NpCl4 (I41/amd); r2SCAN; density 4.78 g/cm³; energy above competing phases -59 meV/atom; cohesive energy 4.05 eV/atom [experiment: density = 4.92 g/cm³ (given as specific gravity)]
Li2Ga (Cmcm); r2SCAN; density 3.03 g/cm³; energy above competing phases -10 meV/atom; cohesive energy 2.32 eV/atom; states at Fermi level 0.21 per eV per atom
CdO (Fm-3m); r2SCAN; density 8.18 g/cm³; cohesive energy 3.21 eV/atom [experiment: density = 8.238 g/cm³, cohesive energy = 147.5 kcal/mol, or 3.198 eV per atom (atomization energy per formula unit)]
CaPt (Pnma); r2SCAN; density 8.56 g/cm³; energy above competing phases 35 meV/atom; cohesive energy 4.82 eV/atom; states at Fermi level 0.03 per eV per atom